DFT results

PET-MAD-S 1.6+D3(BJ) (machine-learned potential) run on half-Heusler SnRhTa finished: cell volume per atom = 19.2 Å^3/atom
HSEsol run on Re2NbZr in P4/mmm, tetragonal finished: calculated energy gap = 0.00 eV
DFT (LDA) run on Zr5NbN6 in P4/mmm, tetragonal finished: mean density of states in a window of roughly ±0.4 eV centred on EF = 0.345 states/eV per atom
WC run on InLiHf2 in P4/mmm, tetragonal finished: cell volume per atom = 19.3 Å^3/atom
PET-OMat-S (machine-learned potential) run on InNiAuPd in Pmmm, orthorhombic finished: cell volume per atom = 16.0 Å^3/atom
DFT-PBEsol run on Al2Se3 in R-3c, on the lattice of Cr2Se3 (remark: without LO-TO splitting) finished: ω_max(Γ) = 384 cm-1
r2SCAN+D3(BJ) run on Hf2TiS6 in C2/m finished: average nearest-neighbor distance around S (CN = 3) = 2.501 Å
DFT (LDA) run on In3Ga2As5 in R3m, +3% biaxial strain in the (0001) plane finished: E_strain = 17.60 meV per atom, ⟨σ∥⟩ (tension positive) = 3.533 GPa